| Formula | Space group | Case | Functional | Result |
|---|---|---|---|---|
| VRh | Cmmm | - | PBEsol+SOC | density of states within about 0.2 eV of the Fermi energy 0.786 states/eV per atom; average Fermi velocity 2.635 10⁵ m/s |
| cubic Pd7Cd | Fm-3m, No. 225 | - | r2SCAN | theoretical density 11.59 g cm⁻³; ⟨d_NN⟩ 2.790 Å; a-axis length 7.891 Å; mean bond length between the Cd site and its 12 nearest neighbours 2.790 Å |
| trigonal Cd2ZnSSe2 | P3m1, No. 156 | - | PBEsol | formation energy from the elements -0.62 eV atom⁻¹ |
| orthorhombic Cs2PdClBr3 | Amm2, No. 38 | - | r2SCAN | lowest zone-center optical phonon frequency (negative if imaginary) 50.92 cm-1; average high-frequency dielectric constant 2.711; direction-averaged n(0) 1.647 |
| orthorhombic Cs2SnBrCl3I2 | Fmm2, No. 42 | - | r2SCAN | theoretical density 4.024 g cm⁻³; ⟨d_NN⟩ 2.885 Å; a-axis length 10.55 Å; unit cell dimension b 11.29 Å; unit cell dimension c 11.43 Å; average Br nearest-neighbor distance 2.643 Å |
| Pb2Hg2ZnS5 | I-4m2 | - | PBEsol | atomic volume 27.0 Å³ per atom |
| trigonal MgHg2Zn3Se6 | P3m1, No. 156 | - | PET-OMAD-S+D3(BJ) (machine-learned potential) | bulk modulus B 58 GPa |
| tetragonal RbNaCdSnS4 | I-4, No. 82 | - | PBEsol | hole effective mass (harmonic mean over directions) 0.874 m_e; Hill-averaged shear modulus G_H 11.77 GPa; Young's modulus (Voigt–Reuss–Hill average) 30.87 GPa; elastic tensor component C11 62.89 GPa; elastic tensor component C12 28.35 GPa |
| orthorhombic Ga4P3As | Pmm2, No. 25 | - | PET-OMat-S (machine-learned potential) | formation energy from the elements -0.39 eV atom⁻¹ |
| trigonal Nb3Co2Cu | P-3m1, No. 164 | +1% [11-20] uniaxial strain | HSE06 | density of states within about 0.2 eV of the Fermi energy 0.597 states/eV per atom; strain energy 1.044 meV atom⁻¹; σ_uniaxial (tensile > 0) 2.385 GPa |
| tetragonal Ca2La4Pd3Pt3 | I4/mmm, No. 139 | - | WC | density of states within about 0.4 eV of the Fermi energy 0.580 states/eV per atom |
| Sn2GeSiO8 | Cmmm | - | WC | hole effective mass (harmonic mean over directions) 1.378 m_e |